Computed values

Crystal & Space group & System & Theory & Remark & Result \\
\hline
rock-salt TiC & Fm-3m & - & GFN1-xTB (tight binding) & without LO-TO splitting & highest optical phonon frequency at Γ 380 cm⁻¹ \\
AgInV2O6 & P4/mmm & at 4 GPa & PBEsol & - & volume change -1.840 % \\